Formula & Symmetry & Case & Theory & Remark & Result \\
\hline
C on N's site with added H near the interface of Si3N4 on the polar faces of GaN & - & 3.9 Å inside GaN from interface 1, Si$_3$N$_4$/GaN on the (0001) Ga face & r2SCAN & one site in one model; shallow levels aren't counted & sole stable charge state within the GaN band gap 0.00 e \\
the aqueous cleavage of the Si-O bond of SiF3-OSiF3 (a cluster model of SiO2) by water & - & 3 further explicit waters, in pure water, associative path & LC-ωPBE-D3(BJ)/SMD//B3LYP-D4 & this method missed its lab check & ΔG of the product complex vs. separated reactants (25 °C) -9.8 kJ/mol \\
monoclinic ZrO2 & P21/c & Ti on Zr's site next to interstitial O, charge +2, atom: Zr with 8 O at 2.08 to 2.69 Å, 2.7 Å from the defect & HSE06 ΔSCF on r2SCAN geometries & such values missed their lab check, which had only other elements & Zr 3d core-level shift relative to the perfect crystal 0.36 eV \\
MgO & - & hydrogen–nitrogen complex (H$_{i}$–N$_{O}$), charge +1, spin 1/2, about Cs symmetry, nucleus: O with 6 Mg at 2.05 to 2.12 Å, 3.0 Å from the atom with the most spin, mean of 2 alike & HSE06 & - & principal component of A(¹⁷O) with the smallest absolute value 1.70 MHz; ¹⁷O principal hyperfine coupling constant (middle by magnitude) 1.75 MHz; ¹⁷O principal hyperfine coupling constant (largest in magnitude) -4.69 MHz; core correction A$_{1c}$ to the ¹⁷O Fermi-contact hyperfine coupling 1.54 MHz \\
decomposition of surface-bound CH$_3$N(CH$_3$)CH$_2$CHN(CH$_3$)CH$_3$ to surface-bound CH$_3$N(CH$_3$)CH$_2$CH and N(CH$_3$)$_2$ on aluminum-terminated NiAl(100) & - & - & optB88-vdW//rev-vdW-DF2 & not checked against measurements & energy of reaction with all species adsorbed separately -1.45 eV \\
In-Ga-O in the amorphous phase (In:Ga at. ratio 2:1) & - & O atom (of a hydroxyl; neighbours In at 2.15 Å (which has 5 O), In at 2.38 Å (4 O); H at 0.968 Å; 0.97 Å from the defect) at interstitial H (charge -1; as a hydroxyl; nearest metals In at 2.8 Å, In at 2.8 Å, In at 3.0 Å, In at 3.0 Å and In at 3.2 Å) & r2SCAN & such values missed their lab check; a learned potential made the glass; metals trap two of the electrons, and in HSE06 such forms are almost never as stable as charge +1; includes a lasting rearrangement of the glass & NQCC C_Q for ¹⁷O -6.45 MHz; EFG asymmetry parameter η 0.47 \\
TiBr$_4$ adsorbed on Al-terminated Al$_3$Ti(110) precovered with 17.1 H per nm² & - & periodic surface cell of 1.4 square nanometres & RPBE//rev-vdW-DF2 & the same calculation in rev-vdW-DF2 missed its lab check on clean surfaces; the search may have missed a lower arrangement of the layer & adsorption energy, with more negative values meaning stronger binding -0.24 eV \\
SiO$_2$(101) (α-cristobalite, 4.9 single silanols/nm²) & - & band of the C-C stretch of CH2 bonded to two C (mixed with the rock of CH2 bonded to two C; the 2nd highest in wavenumber of 4 such; one mode per cell) at the reacting site after the step O-H* + Ir(EtCp)(cod) → O-Ir(cod)* + EtCpH (cod = 1,5-cyclooctadiene), slab model with a cell area of 1.6 nm² & rev-vdW-DF2 & not checked against measurements; the product may have lower forms & out-of-plane IR intensity per cell 14 km/mol \\
hydroxylated monoclinic HfO$_2$(001) surface (7.6 bridging OH/nm²) & - & O atom (bonded to Mo; accepting an H bond from O) of intact adsorbed MoO2Cl2, surface concentration Γ = 0.95 nm⁻² & HSE06 ΔSCF on r2SCAN+rVV10 geometries & its lab check passed, but had no case like this & E$_B$(O 1s) (adsorbate-free surface E$_{vac}$ = 0, calibrated to one experimental line) 536.67 eV; O 1s core-level shift with respect to the substrate line 1.36 eV \\
Pd at the Σ13 (431)[-111] symmetric tilt grain boundary in bcc Mo & - & one solute atom per 1.01 nm² & RPBE & only its sign in r2SCAN was checked against measurements & Rice-Wang embrittlement energy per solute atom, signed negative for embrittlers and positive for cohesion enhancers, solute not redistributed after cleavage -0.91 eV \\
Si(001)–SiO$_2$ interface & - & added S atom (bonded to 2 Si at 2.15 to 2.18 Å with an angle of 89°; 0.7 Å into the amorphous SiO2 from the interface) at a Si dangling bond (backed by three Si, a model of the Pb1 centre) with added S (charge +1; at the interface) in a stack & r2SCAN ΔSCF on HSE06 geometries & atoms' shifts narrowly missed their lab check; one small model of the interface & Si-VBM-referenced S 2p3/2 binding energy E$_b$ with single-line calibration to experiment 161.80 eV \\
non-crystalline SiO$_2$ with 1 mol of OH per 6 mol of Si (simulation cell Si$_{36}$O$_{75}$H$_6$) & - & one NO molecule, TS geometry at one supercell's bottleneck, centred 1.18 Å from the nearest atom of the empty host, with a closest O–H contact of 2.03 Å & r2SCAN+rVV10 & the glass is a bond-switching model; the search can miss sites where the gas takes an electron or reacts; what the saddle joins is unconfirmed; the top is approximate, as no saddle converged & overall charge on the molecule by Bader partitioning -0.04 e; molecular spin moment ratio μ$_{mol}$/μ$_{free}$ 0.97; molecular bond distance d$_{mol}$ 1.171 Å; largest atomic displacement u$_{max}$ (glass atoms only) 2.95 Å; glass deformation energy E$_{def}$ 0.64 eV \\
thermal ALD of CuAl on Al/Cu-terminated η2-CuAl(001) (axes b < c < a) from Cu(hfac)(vtms), then AlH(CH3)2 & - & doses: 10 Pa for 2 s then 100 Pa for 10 s, with 5 s purges, hfac: hexafluoroacetylacetonate, vtms: vinyltrimethylsilane, SiC5H12 & a mean-field microkinetic model on optB88-vdW//rev-vdW-DF2 (worse than guessing on published processes) & this model missed its lab check; the precursor already loosens a ligand as it lands; the model has no sink for the precursor's carbon, so any that stays limits growth; some by-products' volatility is assumed; saturation is unsure, as dense layers rebuild the surface; the cycles deposit an excess of the co-reactant's metal, off the film's composition, with solid Al2O3 favoured; the co-reactant alone keeps depositing its own metal; not yet steady & net Al loading per cycle at T = 400 °C 2.1e+06 atoms/nm²; net Cu loading per cycle at T = 400 °C 0.16 atoms/nm² \\
reaction Ru(PhEt)(chd)* → Ru(cyclo[C(CH2CH2)CHCHCHCHCH])(chd)* + H* on Ru(10-15) precovered with 11.8 H per nm² & - & 1.69 nm² cell, PhEt: ethylbenzene, chd: 1,3-cyclohexadiene & rev-vdW-DF2 & this method missed its lab check on clean surfaces' barriers & transition-state destabilization relative to the clean surface, both energies referenced to the gas (positive = less stable) 2.06 eV \\
P63mc 4H-SiC with 2.78% Se occupancy of the C sublattice (1.3×10²¹ cm⁻³) & - & periodic array of neutral dopants, hexagonal site beside 4 Si, at the undoped r2SCAN lattice, site symmetry m, no SOC & r2SCAN & not checked against measurements; another form is close in energy, and other methods may prefer it & calculated mean energy of the in-gap impurity band above the valence band maximum 1.95 eV; calculated minimum energy E$_{min}$ of the impurity-derived gap states (vs. VBM) 1.69 eV; calculated in-gap impurity band top (VBM = 0) 2.20 eV; occupied fraction of the impurity-derived gap states 100 %; percentage selenium character of the dopant-induced band in the gap 3 %; contribution of the atoms neighboring Se to the in-gap impurity band 24 % \\
gas-phase ion-pair formation e⁻ + WCl5(OtBu) → WCl4(OtBu)⁺ + Cl⁻ + e⁻ & - & - & B2GP-PLYP-D3(BJ)//ωB97X-D3(BJ) & not checked against measurements & 0 K thermochemical threshold energy 6.58 eV \\